Computed values

At the r²SCAN ΔSCF on r²SCAN+rVV10 geometries level, a surface Hf atom (bonded to 4 O, and to S of the adsorbate; 0.8 Å below the adsorbate-free surface's top heavy atom) beside reacted H2S (split into SH (on Hf) and H (on O)) on clean m-HfO2(001) (coverage 0.95 × 10¹⁴ cm⁻²) (remark: its lab check passed, but had no case like this; the surface is metastable, as it has a lower form; its calibration, in a metal, may not carry over; other products may be lower; less sure for a transition metal in a compound) shows a Hf 4f7/2 core-electron binding energy (CEBE) from the adsorbate-free substrate's vacuum level on a scale anchored to one measured line of 21.89 eV.
According to r²SCAN ΔSCF on r²SCAN+rVV10 geometries, a Hf atom (bonded to 4 N, and to O and Ir of the surface) of intact adsorbed Hf(NMe2)4 on Ir(111)-(2×2)-O (θ = 1/4, fcc sites) (coverage 0.98 × 10¹⁴ cm⁻²) (remark: its lab check passed, but had no case like this; its calibration, in a metal, may not carry over; less sure for a transition metal in a compound) has a Hf 4f7/2 binding energy (referenced to the Fermi level, calibrated to one measured line) of 15.22 eV.
According to r²SCAN ΔSCF on r²SCAN+rVV10 geometries, a Hf atom (bonded to 4 O, and to 2 Cu of the surface) of intact adsorbed Hf(OMe)4 on Cu(111) (clean surface) (coverage 1.14 × 10¹⁴ cm⁻²) (remark: its lab check passed, but had no case like this; its calibration, in a metal, may not carry over; less sure for a transition metal in a compound) has a Hf 4f7/2 binding energy (referenced to the Fermi level, calibrated to one measured line) of 15.84 eV.
At the PBEsol ΔSCF on r²SCAN+rVV10 geometries level, a Hf atom (in C8H21HfO4; bonded to 4 O, and to 2 O of the surface) of reacted Hf(OEt)4 (turned into C8H21HfO4 (with H from the slab, on O)) on α-cristobalite SiO2(101) with 4.9 single silanols per nm² (coverage 0.61 per nm²) (remark: its lab check passed, but had no case like this; its calibration, in a metal, may not carry over; other products may be lower; less sure for a transition metal in a compound) shows a Hf 4f7/2 core-electron binding energy (CEBE) from the adsorbate-free substrate's vacuum level on a scale anchored to one measured line of 21.02 eV.
According to HSE06 ΔSCF on r²SCAN+rVV10 geometries, a Hf atom (bonded to 4 Br) of gaseous hafnium tetrabromide (HfBr4) (isolated, in vacuum) (remark: its lab check passed, but lacked some of these elements; its calibration, in a metal, may not carry over; less sure for a transition metal in a compound) has a Hf 4f7/2 BE (vs. E_vac, one-point calibration to experiment) of 23.88 eV.
At the HSE06 ΔSCF on r²SCAN+rVV10 geometries level, a Hf atom (in C6H18HfN3; bonded to 3 N, and to 2 N of the surface) of the adsorbed product of the step N-H* + Hf(NMe2)4 → N-Hf(NMe2)3* + HNMe2 on NH2/NH-terminated β-Si3N4(10-10) with 4.5 NH2 nm⁻² and 4.5 NH nm⁻² (coverage 0.76 × 10¹⁴ cm⁻²) (remark: its lab check passed, but had no case like this; its calibration, in a metal, may not carry over; the product may have lower forms; less sure for a transition metal in a compound) shows a Hf 4f7/2 core-electron binding energy (CEBE) from the adsorbate-free substrate's vacuum level on a scale anchored to one measured line of 19.24 eV.
At the RPBE ΔSCF on r²SCAN+rVV10 geometries level, a Hf atom (bonded to 3 N and 5 C, and to O of the surface) of intact adsorbed HfCp(NMe2)3 on (2×2)-O/Ru(0001) (0.25 ML, hcp hollow) (coverage 0.99 × 10¹⁴ cm⁻²) (remark: its lab check passed, but had no case like this; its calibration, in a metal, may not carry over; less sure for a transition metal in a compound) shows a Hf 4f7/2 binding energy (referenced to the Fermi level, calibrated to one measured line) of 15.58 eV.
At the PBEsol ΔSCF on r²SCAN+rVV10 geometries level, a Hf atom (bonded to 4 N) of gaseous tetrakis(ethylmethylamido)hafnium (Hf(NEtMe)4) (isolated, in vacuum) (remark: its lab check passed, but lacked some of these elements; its calibration, in a metal, may not carry over; less sure for a transition metal in a compound) shows a Hf 4f7/2 BE (vs. E_vac, one-point calibration to experiment) of 19.86 eV.
According to HSE06 ΔSCF on r²SCAN+rVV10 geometries, a Hf atom (in H2HfO2; bonded to 2 O, and to 3 O of the surface) of the adsorbed product of the step O-H* + O-Hf(OH)3* → (O)2Hf(OH)2* + H2O (earlier: HfCl4 binds at O-H and loses Cl as HCl, then H2O replaces the grafted group's Cl with OH, releasing HCl (three times)) on hydroxylated alpha-phase Al2O3 (0001) with 15.3 × 10¹⁴ bridging OH groups per cm² (coverage 0.73 × 10¹⁴ cm⁻²) (remark: its lab check passed, but had no case like this; its calibration, in a metal, may not carry over; the product may have lower forms; less sure for a transition metal in a compound) has a Hf 4f7/2 core-electron binding energy (CEBE) from the adsorbate-free substrate's vacuum level on a scale anchored to one measured line of 20.14 eV.
At the HSE06 ΔSCF on r²SCAN+rVV10 geometries level, a Hf atom (in Cl3Hf; bonded to 3 Cl, and to 3 O of the surface) of the adsorbed product of the step O-H* + HfCl4 → O-HfCl3* + HCl on hydroxylated β-Ga2O3(010), with 5.8 terminal OH and 5.8 bridging OH per nm² (coverage 0.73 per nm²) (remark: its lab check passed, but had no case like this; its calibration, in a metal, may not carry over; the product may have lower forms; less sure for a transition metal in a compound) shows a Hf 4f7/2 core-electron binding energy (CEBE) from the adsorbate-free substrate's vacuum level on a scale anchored to one measured line of 22.43 eV.
According to r²SCAN ΔSCF on r²SCAN+rVV10 geometries, a Hf atom (bonded to H and 4 Br) of intact adsorbed HfBr4 on H-terminated Si0.5Ge0.5(100)-(2×1) (one H per dimer atom) (coverage 0.82 × 10¹⁴ cm⁻²) (remark: its lab check passed, but had no case like this; one random arrangement of the alloy; its calibration, in a metal, may not carry over; less sure, as electrons probably drifted into a level that the hole pulls down; less sure for a transition metal in a compound) has a Hf 4f7/2 core-electron binding energy (CEBE) from the adsorbate-free substrate's vacuum level on a scale anchored to one measured line of 22.12 eV.
At the HSE06 ΔSCF on r²SCAN+rVV10 geometries level, a Hf atom (in Cl2HHfO; bonded to O and 2 Cl, and to 3 O of the surface) of the adsorbed product of the step O-HfCl3* + H2O → O-HfCl2(OH)* + HCl (earlier: HfCl4 binds at O-H and loses Cl as HCl) on hydroxylated (-111) face of monoclinic-phase ZrO2 bearing 4.5 bridging OH groups per square nanometer (coverage 0.75 × 10¹⁴ cm⁻²) (remark: its lab check passed, but had no case like this; its calibration, in a metal, may not carry over; the product may have lower forms; less sure for a transition metal in a compound) shows a Hf 4f7/2 core-electron binding energy (CEBE) from the adsorbate-free substrate's vacuum level on a scale anchored to one measured line of 21.01 eV.
At the RPBE ΔSCF on r²SCAN+rVV10 geometries level, a Hf atom (bonded to 4 F, and to 2 O of the surface) of intact adsorbed HfF4 on Mo(110), with half a layer of O in threefold hollows (2×1) (coverage 0.89 per nm²) (remark: its lab check passed, but had no case like this; its calibration, in a metal, may not carry over; less sure for a transition metal in a compound) shows a Hf 4f7/2 binding energy (referenced to the Fermi level, calibrated to one measured line) of 16.87 eV.
At the r²SCAN ΔSCF on r²SCAN+rVV10 geometries level, a Hf atom (in Cl2Hf; bonded to 2 Cl, and to 4 O of the surface) of the adsorbed product of the step HfCl3* → HfCl2* + Cl* (earlier: HfCl4 dissociates at its bond to Cl) on bare (101) surface of anatase TiO2 (coverage 0.86 × 10¹⁴ cm⁻²) (remark: its lab check passed, but had no case like this; its calibration, in a metal, may not carry over; the product may have lower forms; less sure for a transition metal in a compound) shows a Hf 4f7/2 core-electron binding energy (CEBE) from the adsorbate-free substrate's vacuum level on a scale anchored to one measured line of 22.25 eV.